DFT results

| Compound | Space group | System | Functional | Remark | Result |
|---|---|---|---|---|---|
| c-Si | - | Mo on a lattice site, charge -1, spin 1/2, about D2d symmetry, nucleus: Si with 4 Si at 2.35 to 2.36 Å, 3.87 Å from the atom with the most spin, mean of 4 alike | PBEsol on HSE06 geometries | - | Voronoi atomic spin population ρ 0.019 electrons |
| 3C-SiC | F-43m | Si self-interstitial, 3C polytype, charge +1, spin 1/2, about Cs symmetry, nucleus: Si with 3 C at 1.77 to 1.98 Å and 4 Si at 2.14 to 2.39 Å, part of the defect, 2.14 Å from the atom with the most spin | DD-PBE0 on HSE06 geometries | this charge is never the stable one; the state is in doubt | Voronoi atomic spin population ρ 0.022 electrons |
| diamond-cubic Ge | Fd-3m | Ge self-interstitial, at the measured lattice, charge +1, spin 1/2, about Cs symmetry, nucleus: Ge with 4 Ge at 2.41 to 2.55 Å, part of the defect and with the most spin | DD-PBE0 on HSE06 geometries | this charge is never the stable one | Voronoi atomic spin population ρ 0.339 electrons |
| HfSiO4 | I41/amd | Ge on Hf's site, charge -1, spin 1/2, about C2v symmetry, nucleus: Si with 4 O at 1.62 to 1.63 Å, 3.7 Å from the atom with the most spin, mean of 2 alike | r2SCAN on HSE06 geometries | this charge is never the stable one | Voronoi atomic spin population ρ 0.005 electrons |
| β-Si3N4 | P63/m | interstitial Pt, charge +1, spin 1/2, about Ci symmetry, nucleus: Si with 4 N at 1.71 to 1.77 Å, 2.84 Å from the atom with the most spin, mean of 2 alike | PBEsol on HSE06 geometries | - | Voronoi atomic spin population ρ -0.001 electrons |
| InGaZnO₄ | P2/m | Re dopant on a Ga site, Ga and Zn ordered in rows, charge +3, spin 1/2, about Cs symmetry, nucleus: Re with 5 O at 1.79 to 2.08 Å, part of the defect and with the most spin | HSE06 hybrid DFT | - | Voronoi atomic spin population ρ 0.681 electrons; s-projected spin magnetization within the atom's PAW sphere 0.007 electrons; p-orbital spin population in the atom's PAW sphere 0.003 electrons; d-orbital spin population in the atom's PAW sphere 0.697 electrons |
| monoclinic HfO2 | P21/c | Si on Hf's site next to interstitial O, charge -1, spin 1/2, about C1 symmetry, nucleus: Hf with 7 O at 2.04 to 2.27 Å, 2.14 Å from the atom with the most spin | r2SCAN on HSE06 geometries | this charge is never the stable one | Voronoi atomic spin population ρ -0.007 electrons |
| sinoite (Si₂N₂O) | - | O antisite on the N site paired with the Si vacancy, charge 0, spin 1/2, about C1 symmetry, nucleus: Si with 1 O at 1.61 Å and 3 N at 1.69 to 1.79 Å, 2.51 Å from the atom with the most spin | DD-PBE0 on HSE06 geometries | - | Voronoi atomic spin population ρ 0.012 electrons |
| alpha-quartz SiO2 | P3221 | Mg on Si's site, charge -1, spin 1/2, about C1 symmetry, nucleus: Si with 4 O at 1.60 to 1.65 Å, 1.65 Å from the atom with the most spin | HSE06 hybrid DFT | HSE06, which gave the structure, may spread the hole too far | Voronoi atomic spin population ρ -0.004 electrons; s-projected spin magnetization within the atom's PAW sphere -0.004 electrons; p-orbital spin population in the atom's PAW sphere -0.008 electrons; d-orbital spin population in the atom's PAW sphere 0.003 electrons |
| rutile SnO₂ | P4₂/mnm | C dopant on an O site, charge -1, spin 1/2, about C2v symmetry, nucleus: Sn with 6 O at 2.03 to 2.07 Å, 4.85 Å from the atom with the most spin, mean of 4 alike | DD-PBE0 on HSE06 geometries | - | Voronoi atomic spin population ρ 0.001 electrons |
| wurtzite AlN | P6₃mc | Si dopant on a N site, charge 0, spin 1/2, about C1 symmetry, nucleus: Si with 4 Al at 2.22 to 2.27 Å, part of the defect and with the most spin | PBEsol on HSE06 geometries | - | Voronoi atomic spin population ρ 0.436 electrons |
| HfZrO₄ | Pc | Fe dopant on a Hf site, polar orthorhombic phase, Hf and Zr in alternate (001) planes, charge -1, spin 5/2, about C1 symmetry, nucleus: Fe with 6 O at 1.97 to 2.23 Å, part of the defect and with the most spin | DD-PBE0 on HSE06 geometries | - | Voronoi atomic spin population ρ 4.276 electrons |